Crystal; Symmetry; Case; Functional; Remark; Result
bare W(110) surface; -; "reaction [C6H5N]H* + Mo(NtBu)2(NMe2)2 → [C6H5N]Mo(NtBu)2(NMe2)* + HNMe2 (Mo(NtBu)2(NMe2)2 = bis(tert-butylimido)bis(dimethylamido)molybdenum) at a full inhibitor layer of aniline (bound by aniline → C6H6N* + ½ H2; 2.0 per nm²), 10 Pa gas pressure, 1.48 nm² cell"; transition-state theory on rev-vdW-DF2//r2SCAN+rVV10; "not checked against measurements; from a constrained structure, not a true saddle; with estimated vibrations"; "activation energy of the reaction from the adsorbed state, from the local Arrhenius slope at 250 °C 0.21 eV; log10(k/s⁻¹) from the adsorbed state at 250 °C 7.2; log10 of the reverse rate constant in s⁻¹ at 250 °C 9.6; log10 of the reaction probability per surface collision at 250 °C -4.4"
one In atom on free-standing monolayer h-BN with a single B vacancy whose 3 rim atoms are replaced by O; -; -; RPBE on r2SCAN+rVV10 geometries; not checked against measurements; cross-layer diffusion barrier starting at the landing site 4.92 eV
bare Si(100), with buckled dimers (p(2×2)); -; "C atom (bonded to 3 H and N; one of 3 alike) of intact adsorbed NMe3, coverage 0.85 per nm²"; r2SCAN ΔSCF on r2SCAN+rVV10 geometries; -; C 1s BE (vs. E_vac of the adsorbate-free surface, one-point calibration to experiment) 291.24 eV
carborundum; P63mc; polytype 4H, unconfined compression, loading axis [0001]; r²SCAN; -; "change in volume when compressed to 0.8% strain -0.7 %; change in volume when compressed to 2% strain -1.7 %; change in volume when compressed to 4% strain -3.3 %; change in volume when compressed to 6% strain -4.8 %; change in volume when compressed to 8% strain -6.3 %; change in volume when compressed to 10% strain -7.7 %"
gas-phase dissociative electron attachment e⁻ + TeH(SMe) → Te(SMe)⁻ + H; -; -; r2SCAN-D4//ωB97X-D3(BJ); not checked against measurements; minimum energy thermochemically required for the reaction at 0 K 0.62 eV
gas-phase electron-impact dissociative ionization AuCl(NH3) + e⁻ → NH3⁺ + AuCl + 2e⁻; -; -; B2GP-PLYP-D3(BJ)//ωB97X-D3(BJ); not checked against measurements; minimum energy thermochemically required for the reaction at 0 K 12.08 eV
HI on Mo(110); -; -; detailed balance with unit sticking on RPBE//rev-vdW-DF2; "the same calculation in rev-vdW-DF2 missed its lab check on binding energies; some starts fell apart, so it may be short-lived"; "log10 of the desorption rate constant in s⁻¹ at 200 °C 12.1; log10 of the desorption rate constant in s⁻¹ at 300 °C 12.6; log10 of the desorption rate constant in s⁻¹ at 400 °C 12.9"
OSG (SiCOH) with one methyl group per Si atom (modeled as Si22C22O33H66); -; reaction Si-CH3 + HCl → Si-Cl + CH4 of one molecule with one Si-CH3 bond, scissile bond of 1.85 Å chosen to give a low-energy product, attacked Si center bearing 2 O and 2 C, departing C bearing 3 H and 1 Si, angled 110°, 111° and 112° from that bond; rev-vdW-DF2 on r2SCAN+rVV10 geometries; "barely checked against measurements; the glass is a bond-switching model; probably about 0.2 eV too low, to judge by coupled cluster on molecules"; "transition-state energy relative to the gas-phase molecule and pristine glass 1.42 eV; activation barrier ΔE‡ referenced to the molecule's most stable precursor state at the bond 1.27 eV"
gaseous NbI4⁻; -; triplet, anion of: niobium tetraiodide; PBE0-D3(BJ)//ωB97X-D3(BJ); the singlet is spin-contaminated, so the true gap is probably about twice this; singlet–triplet electronic energy gap (ES − ET) 0.36 eV
SiI2OCH(CH3)2/C54-TiSi2(111) (Si-terminated); -; -; rev-vdW-DF2; this method missed its lab check; formation energy with respect to gaseous CH4, H2O, SiH4, HI and H2 -1.60 eV
the reaction CHCHC(CHC)CHC* → CCHC(CHC)CHC* + H* on Ni(111); -; -; harmonic transition-state theory on RPBE//rev-vdW-DF2; -; "200 °C forward rate constant, log10(k/s⁻¹) 7.3; 300 °C forward rate constant, log10(k/s⁻¹) 8.3; 400 °C forward rate constant, log10(k/s⁻¹) 9.1; log10 of the reverse rate coefficient in s⁻¹ per surface site at 300 °C, for unit coverages of the reacting species 8.2"
[NbO(NH2OH)(OH)3(H2O)](aq); -; "octahedral, singlet, ligand bound by 1 O on N, protonated at amine N; ligand, in any protonation state: hydroxylamine"; ωB97M-V/SMD//B3LYP-D4 with 12 explicit outer waters; -; total IAO charge on the outer water molecules -0.07 e
tantalum(III) nitride; P-6m2; bound He–vacancy pair, with the vacancy on the N site,, He adjacent to 2 N and 4 Ta; r²SCAN; -; "q_Bader(He) -0.16 e; helium atomic volume V from Bader partitioning 3.7 Å^3"
decomposition of adsorbed SiI3N(CH3)2 to adsorbed SiI2N(CH3)2 and adsorbed I on the silicon-terminated (10-11) face of hexagonal MoSi2; -; -; optB88-vdW//rev-vdW-DF2; "not checked against measurements; the surface itself rearranges"; ΔE_rxn (species adsorbed separately) -1.43 eV
Fe_4 cluster on monolayer WSe2; -; lowest total energy among the structures sampled, no cluster-surface reaction; GGA-PBEsol; the same calculation in r2SCAN+rVV10 missed its lab check; "binding energy per atom relative to isolated adatoms (positive = bound) 1.06 eV; energy cost of splitting off one atom as an isolated adatom 2.02 eV; ΔE per atom relative to bulk metal 2.47 eV; Eb/n relative to isolated gas-phase atoms (positive = bound) 3.19 eV"
amorphous InGaZnO4 with 6.9 × 10¹⁴ OH groups/cm²; -; reaction O-H* + SnMe4 → O-SnMe3* + CH4 (first ligand exchange), simulation cell of area 1.16 nm²; r2SCAN+rVV10; one patch of a glass that a learned potential made; "ΔE_ZPE for the forward barrier from the adsorbed state -0.11 eV; ZPE correction to the TS energy (relative to separated reactants) -0.10 eV; zero-point vibrational energy (ZPVE) correction to the adsorption energy prior to reaction 0.01 eV; ZPE(separated products) − ZPE(separated reactants) -0.04 eV"
amorphous SiBCN containing 8 atomic percent hydrogen (modeled as Si28B24N54C8H10); -; reaction B-N + H2 → B-H + H-N of one molecule with one B-N bond, representative site, bond length 1.46 Å, first shell of attacked B: 2 N + 1 C, first shell of leaving N: 2 B + 1 Si at 113° and 137° to the bond; transition-state theory on r2SCAN+rVV10; "not checked against measurements; the glass is a bond-switching model; other bonds change too; this glass's gap and easiest reactions may be those of defects; no tunnelling or back reaction"; "log10 rate coefficient (s⁻¹, molecule already at the bond, 400 °C) -5.5; log₁₀ k_eff (effective rate per bond in s⁻¹, equilibrium with 1 bar gas, 400 °C) -7.9; log10 rate coefficient (s⁻¹, molecule already at the bond, 900 °C) 0.7; log₁₀ k_eff (effective rate per bond in s⁻¹, equilibrium with 1 bar gas, 900 °C) -1.9"
bare Ru(0001) surface; -; inhibitor layer of ethanol (bound by EtOH → C2H5O* + ½ H2), supercell area of 1.57 nm²; RPBE//r2SCAN+rVV10; r2SCAN+rVV10 missed its lab check on layers' densities and losses; "stepwise reaction energy per added molecule for a coverage increase from 0 to 0.6 molecules/nm² -0.15 eV; stepwise reaction energy per added molecule for a coverage increase from 0.6 to 1.3 molecules/nm² -0.03 eV; stepwise reaction energy per added molecule for a coverage increase from 1.3 to 1.9 molecules/nm² 0.01 eV; stepwise reaction energy per added molecule for a coverage increase from 1.9 to 2.5 molecules/nm² 0.14 eV; stepwise reaction energy per added molecule for a coverage increase from 2.5 to 3.8 molecules/nm² 0.23 eV; stepwise reaction energy per added molecule for a coverage increase from 3.8 to 4.4 molecules/nm² 0.21 eV"
antipolar orthorhombic (Pbca) HfO2 with Al on 12.5% of the cation sites and Nb on 12.5% of the cation sites; -; stress-free, one quasi-random Hf24Al4Nb4O64 cell; r2SCAN+rVV10; -; "mean Al charge state from Bader partitioning, positive for electron loss 2.60 e; mean Hf charge state from Bader partitioning, positive for electron loss 2.73 e; mean Nb charge state from Bader partitioning, positive for electron loss 2.88 e; mean O charge state from Bader partitioning, positive for electron loss -1.36 e"
hafnium zirconate; Pc; F dopant on an O site, polar orthorhombic phase, Hf and Zr in alternate (001) planes, charge +1, on the O site with 2 Hf at 2.04 to 2.13 Å and 1 Zr at 2.17 Å, atom: Hf with 6 O at 2.09 to 2.21 Å and 1 F at 2.14 Å, 2.1 Å from the defect; r2SCAN ΔSCF; "such values missed their lab check, which had only other elements; the frozen core may make Hf's shifts 10 to 20% too large"; "binding-energy shift of the Hf 4f photoemission peak from its position in the defect-free material 0.43 eV; Hf 4f BE shift due to initial-state effects, relative to the perfect lattice 0.39 eV; final-state relaxation contribution to the Hf 4f BE shift from the perfect-lattice value 0.04 eV"
gaseous As(OH)2; -; -; ωB97M-V//PBE0-D3(BJ); -; spin multiplicity of the ground state 2
a-InGaZnO (In:Ga:Zn = 5:1:3); -; O atom (bonded to 4 In at 2.10 to 2.37 Å), quenched structure 3, no defects; r2SCAN with semicore states; "such values missed their lab check; a learned potential made the glass"; ¹⁷O quadrupolar coupling constant C_Q 0.67 MHz
gas-phase reaction Pt(MeCp)Me3 + HF → PtMe3F + MeCpH; -; -; transition-state theory on r2SCAN-D4//PBE0-D3(BJ); "not checked against measurements; the saddle lies below the separated products; the barrier from the reactants' complex may be much higher"; "log10 of the rate per molecule in s⁻¹ at a co-reactant partial pressure of 100 Pa and 200 °C -2.5; log10 of the rate per molecule in s⁻¹ at a co-reactant partial pressure of 100 Pa and 300 °C -0.5; log10 of the rate per molecule in s⁻¹ at a co-reactant partial pressure of 100 Pa and 400 °C 0.3"
gas-phase negative ion formation via e⁻ + MoOBr → MoBr + O⁻; -; -; B2GP-PLYP-D3(BJ)//ωB97X-D3(BJ); not checked against measurements; minimum energy thermochemically required for the reaction at 0 K 4.97 eV
SiF4* on Si-terminated PtSi(011) (setting with b < a < c); -; -; rev-vdW-DF2; this method missed its lab check; "energy of adsorption (negative = exothermic) -0.21 eV; ΔEf (vs. HF(g), SiH4(g), H2(g)) -5.36 eV"
the gas-phase ion-pair formation e⁻ + GaMe2(OH2) → GaMe2⁻ + H2O⁺ + e⁻; -; -; B2GP-PLYP-D3(BJ)//ωB97X-D3(BJ); not checked against measurements; minimum energy thermochemically required for the reaction at 0 K 11.83 eV
a-SiO2 surface at a coverage of 4.1 OH/nm²; -; "band of the rock of CH3 bonded to N (the lower in wavenumber of 2 such; 3 modes per cell) at the reacting site after the step O-H* + SiMe3(NMe2) → O-SiMe2(NMe2)* + CH4, simulation cell of 1.5 nm²"; r2SCAN+rVV10; "such values missed their lab check in r2SCAN+rVV10; one small patch, and a learned potential made the glass; noisy force constants; the product may have lower forms"; "lowest harmonic normal-mode frequency within the band 1138 1/cm; maximum harmonic wavenumber among the band's modes 1184 1/cm"
gas-phase ion-pair formation e⁻ + SnH3Ph → SnH3⁻ + Ph⁺ + e⁻; -; -; CCSD(T)//ωB97X-D3(BJ); not checked against measurements; minimum energy thermochemically required for the reaction at 0 K 9.71 eV
solid Ni(C7H14NS2)2 (C7H14NS2 has SMILES CCCCN(CC)C(=S)[S-]); -; molecular crystal, space group P21/c, Z = 2 in the primitive cell; rev-vdW-DF2; -; "mass density 1.465 g/cm3; unique-axis cell parameter 8.340 angstrom; wavenumber of the softest optical mode at Γ 24 1/cm"
gaseous SnCl4(NHMe2)⁺; -; doublet, in loosely held pieces, cation of: tetrachloro(dimethylamine)tin; ωB97X-D3(BJ); -; "d_min(Sn–Cl) 2.251 angstrom; tin–nitrogen distance 4.196 angstrom"
molecular O2 at an interstitial site in a-In-Ga-O (In:Ga atomic ratio 2:1); -; at a site beside a void where it rests at charge 0 as a triplet O2 molecule, with O bonded to In at 2.40 Å, and O bonded to In at 2.63 Å; HSE; "a learned potential made the glass; not checked against measurements, and a related check on crystals missed; one site in one model"; effective electron correlation energy (U) 1.08 eV
TiC; Fm-3m; Cu migration by the vacancy mechanism, on C's site, paired with a vacancy of C; RPBE on r2SCAN geometries; not checked against measurements; solute–vacancy binding energy (positive = attractive) 0.10 eV